Calculated properties

PET-OMat-S (machine-learned potential) gives the (111) surface of AuIn2 (Fm-3m) (7.5 Å film) an E_surf of 0.43 J m⁻².
r2SCAN gives the (11-20) surface of AlB2-type CrB2 (P6/mmm) (4.4 Å film) (remark: doubtful: it includes the strain energy of another functional's geometry) an E_surf of 2.88 J m⁻².
r2SCAN gives the (100) surface of YAgTe2 (P-421m) (13.8 Å film) (remark: doubtful: it includes the strain energy of another functional's geometry) an E_surf of 0.44 J m⁻².
PBE gives the (11-20) surface of Ta2W2CN3 (P3m1) (7.3 Å film) (remark: doubtful: it includes the strain energy of another functional's geometry) an E_surf of 2.91 J m⁻².
PET-OMAD-S (machine-learned potential) predicts that the (11-20) surface of Be2Cd2HgTe5 (R3m) (4.3 Å film) has an E_surf of 0.18 J m⁻².
r2SCAN gives the (100) surface of Hf3Ge2 (P4/mbm) (3.6 Å film) (remark: doubtful: it includes the strain energy of another functional's geometry) an E_surf of 2.33 J m⁻².
RPBE predicts that the (11-20) surface of Sn2PbSeTe2 (P3m1) (8.8 Å film) (remark: doubtful: it includes the strain energy of another functional's geometry) has an E_surf of 0.08 J m⁻².
PBEsol gives the (101) surface of NiIn2 (I4/mcm) (10.3 Å film) an E_surf of 0.88 J m⁻².
RPBE predicts that the (100) surface of t-HfO2 (8.9 Å film) (remark: doubtful: it includes the strain energy of another functional's geometry) has an E_surf of 1.16 J m⁻².
r2SCAN gives the (0001) surface of ilmenite NiTiO3 (R-3) (9.0 Å film) (remark: not the ground state; doubtful: it includes the strain energy of another functional's geometry) an E_surf of 1.75 J m⁻².
PBE predicts that the (0001) surface of ordered Mg0.75Cd0.25 (P63/mmc) (12.7 Å film) has an E_surf of 0.56 J m⁻².
Measurements on W (Im-3m) find a mean surface energy of 2.9 J/m² (crystal-vapour). PBE predicts that the (110) surface of W (8.9 Å film) has an E_surf of 3.34 J m⁻².
When In (I4/mmm) is measured, the mean surface energy is 0.674 J/m² (high temperature, near melting point). PBEsol predicts that the (110) surface of In (Im-3m) (10.8 Å film) (remark: doubtful: it includes the strain energy of another functional's geometry) has an E_surf of 0.43 J m⁻².
PBE gives the (101) surface of La2Ni2In (P4/mbm) (5.2 Å film) an E_surf of 0.94 J m⁻².
PBEsol predicts that the (010) surface of MgCd2Zn2Te5 (Imm2) (6.7 Å film) has an E_surf of 0.33 J m⁻².
PBEsol predicts that the (100) surface of beta-GaAlO3 (C2/m) (11.9 Å film) (remark: doubtful: it includes the strain energy of another functional's geometry) has an E_surf of 0.59 J m⁻².